Simulation summary

Calculations on the (010) surface of YScN2 in C2/m (5.0 Å film) with DFT-PBEsol (remark: doubtful) yield a work function φ of 3.1 eV.
Calculations on a (001)-oriented surface of BaAsF in Cmcm (8.7 Å thick film) with optPBE-vdW yield a work function φ of 3.1 eV.
Calculations on a (010)-oriented surface of V3C2 in Cmcm (13.9 Å thick film) with DFT-HSE06 yield a work function φ of 4.7 eV.
With DFT-r2SCAN, we obtain for the (10-10) surface of Y2ZrIr3 in P63/mmc (9.8 Å film) a work function φ of 3.4 eV.